Computed values

bare Cu(111) surface, C atom (bonded to 3 H and C) of intact adsorbed BuPO3H2, coverage 0.67 per nm² / PBEsol ΔSCF on r²SCAN+rVV10 geometries (remark: not checked against measurements) / core-level C 1s binding-energy shift (relative to C bonded to 3 H and C in gaseous BuPO3H2, after adding the adsorbate-free surface's work function): -1.31 eV
1 ML H(fcc)/Ru(0001), C atom (in C8H21HfO4; bonded to 2 H, O and C; C-O 1.45 Å, C-C 1.51 Å) of reacted Hf(OEt)4 (turned into C8H21HfO4 (with H from the slab, on Ru)), coverage 0.63 per nm² / RPBE ΔSCF on r²SCAN+rVV10 geometries (remark: not checked against measurements; other products may be lower) / core-level C 1s binding-energy shift (relative to C bonded to 2 H, O and C in gaseous Hf(OEt)4, after adding the adsorbate-free surface's work function): -0.42 eV
bixbyite (Ia-3) Y$_{2}$O$_{3}$ with a hydroxylated (111) face carrying bridging OH at an areal density of 3.1 nm⁻², C atom (in C2H5Zn; bonded to 3 H and C) of the adsorbed product of the step O-H* + ZnEt2 → O-ZnEt* + C2H6, coverage 0.52 per nm² / PBEsol ΔSCF on r²SCAN+rVV10 geometries (remark: not checked against measurements; the product may have lower forms) / C 1s chemical shift with respect to C bonded to 3 H and C in diethylzinc vapor: -1.46 eV
hydroxylated α-Al$_{2}$O$_{3}$(0001) surface with 15.3 bridging OH groups per nm², C atom (in a molecule with no bond to the surface; bonded to H and 2 C; one of 5 alike) of intact adsorbed PhSH, coverage 0.73 per nm² / r²SCAN ΔSCF on r²SCAN+rVV10 geometries (remark: not checked against measurements) / core-level C 1s binding-energy shift (relative to C bonded to H and 2 C in gaseous PhSH, a mean over 5 such atoms): -0.87 eV / initial-state part of the C 1s shift (relative to C bonded to H and 2 C in gaseous PhSH, a mean over 5 such atoms): -0.04 eV / final-state (screening) part of the C 1s shift (relative to C bonded to H and 2 C in gaseous PhSH, a mean over 5 such atoms): -0.83 eV
α-cristobalite SiO2(101) with 4.9 single silanols per nm², C atom (in C8H24N4O3Ta; bonded to 2 H, N and O) of the adsorbed product of the step O-Ta(NMe2)4* + O3 → O-Ta(NMe2)3(NMeCH2-OOOH)* (earlier: Ta(NMe2)5 binds at O-H and loses NMe2 as HNMe2), coverage 0.61 per nm² / HSE06 ΔSCF on r²SCAN+rVV10 geometries (remark: not checked against measurements; the product may have lower forms) / C 1s BE shift, ref. C bonded to 3 H and N in gaseous Ta(NMe2)5: 1.71 eV
hydroxyl-covered monoclinic HfO$_{2}$($\bar{1}$11) with OH densities of 2.3 nm⁻² (terminal) and 2.3 nm⁻² (bridging), C atom (in COS; bonded to O and S, and to O of the surface) of reacted COS (turned into CHO2S (with OH from the slab, on Hf)), coverage 0.76 per nm² / r²SCAN ΔSCF on r²SCAN+rVV10 geometries (remark: not checked against measurements; other products may be lower; less sure, as electrons probably drifted into a level that the hole pulls down) / ΔBE(C 1s) vs. C bonded to O and S in COS(g): -1.20 eV / final-state term of the C 1s core-level binding energy shift relative to the free COS molecule, C bonded to O and S: -2.04 eV
hydroxylated wurtzite ZnO(0001), with 5.6 bridging OH per nm², C atom (bonded to O and 2 C) of intact adsorbed hexafluoroacetylacetone (enol), coverage 0.92 per nm² / r²SCAN ΔSCF on r²SCAN+rVV10 geometries (remark: not checked against measurements; the slab has an unscreened polarization field; a bond of the surface opens) / ΔE$_{B}$(C 1s) vs. C bonded to O and 2 C in Hhfac(g) (heavy-neighbor distances 1.23, 1.43 and 1.54 Å): -4.71 eV / initial-state part of the C 1s shift (relative to C bonded to O and 2 C in gaseous Hhfac, 1.23, 1.43 and 1.54 Å from its heavy neighbours): -3.24 eV / final-state (screening) part of the C 1s shift (relative to C bonded to O and 2 C in gaseous Hhfac, 1.23, 1.43 and 1.54 Å from its heavy neighbours): -1.47 eV
Si(100)-(2×1) with the dangling bond of every dimer atom saturated by one H, C atom (in C6H18N3V; bonded to 3 H and N; one of 6 alike) of the adsorbed product of the step Si-H* + V(NMe2)4 → Si-V(NMe2)3* + HNMe2, coverage 0.85 per nm² / r²SCAN ΔSCF on r²SCAN+rVV10 geometries (remark: not checked against measurements; the product may have lower forms) / C 1s BE shift from C with 4 bonded H neighbors in CH$_{4}$ vapor: -0.23 eV / C 1s initial-state shift vs. C bound to 4 H in CH$_{4}$(g): 1.87 eV / final-state term of ΔBE(C 1s) vs. gas-phase CH$_{4}$ (reference C bonded to 4 H): -2.10 eV